Simulation summary

[r²SCAN+rVV10] Si(001)-(2×1):H surface (termination intact outside the sites involved), band of the Sb-H stretch of SbH2 bonded to Ge (2 modes per cell) at the reacting site after the step SbH3(g) → SbH2* + H* (at the two atoms of one dimer (bare Ge and bare Ge)), simulation cell of 2.4 nm² (remark: the product may have lower forms): harmonic wavenumber of the lowest mode in the band = 1927 cm⁻¹, position of the band's highest-lying mode in the harmonic approximation = 1933 cm⁻¹